Simulation summary

r²SCAN+rVV10 gives MoCa6H12 (R-3) a maximum local magnetic moment of 0.03 μB, a saturation magnetisation μ_0M_s of 0.05 T, an abs((N_↑ − N_↓)/(N_↑ + N_↓)) at E_F of 69 % and an energy by which FM order is favored over the best competing order of 73.5 meV per magnetic atom.
RPBE gives the (20-1) surface of FeSi2 (C2/m) an E_ad of C using RPBE of 1.29 eV, an E_ad of O using RPBE of -0.71 eV and a ΔE_C* − ΔE_O* (RPBE) of 2.00 eV.
DFT (r2SCAN) predicts that Sn6Nb6Th (P6/mmm) has a mass density of 8.90 g/cm³, a decomposition energy ΔE_d (compound minus competing phases) of -64 meV per atom, an atomization energy per atom of 5.28 eV per atom and a density of states at the Fermi level of 0.35 per eV per atom.
DFT (r2SCAN) gives HfPbO4 (Cmmm) a r2SCAN-calculated ε_inf of 5.11.
evGW0 predicts that OsMg2H6 (Fm-3m) has a calculated band gap of 5.03 eV.
hybrid DFT (HSE06) gives Be3Te2I2 (I-42d) a calculated band gap of 3.41 eV.
DFT (r2SCAN) gives CrB-type SrSi a calculated band gap of 0.00 eV.
Quantum ESPRESSO (PBE, equivalent core) gives the H3CO–Si(O)–NH–Si–Cl surface dimer at a strain of +1% a N 1s binding energy shift of -0.47 eV and a Si 2p CLS (left atom) of 1.92 eV.
DFT (r2SCAN) predicts that RhPd8B (P-31m) has a net spin moment of 0.27 Bohr magnetons per atom.
r²SCAN+rVV10 gives the (110) surface of La3SnS (Pm-3m) a surface energy of 0.69 J m-2.
DFT (r2SCAN) gives W2B4H (P3m1) (no spin) a formation energy of -0.22 eV per atom.
r²SCAN+rVV10 gives Mo12Ru6SnSe24 (P1) a formation energy of -0.60 eV per atom.
DFT (r2SCAN) gives Sn6Ni6Ta5 (Cm) a decomposition energy ΔE_d (compound minus competing phases) of 11 meV per atom and a density of states at the Fermi level of 0.29 per eV per atom.
DFT (r2SCAN) gives Co2MgSiC (Cmcm) a formation energy of -0.07 eV per atom.
Our DFT code (PBEsol) gives Si: silicon with 3 Si and 1 H added, in charge state +1, structure de2d00 an energy relative to the starting structure of 1.59 eV.
DFT (r2SCAN) gives CeOs2RhB2 (Cmmm) a mass density of 13.34 g/cm³, a decomposition energy ΔE_d (compound minus competing phases) of 16 meV per atom, an atomization energy per atom of 6.88 eV per atom and a density of states at the Fermi level of 0.79 per eV per atom.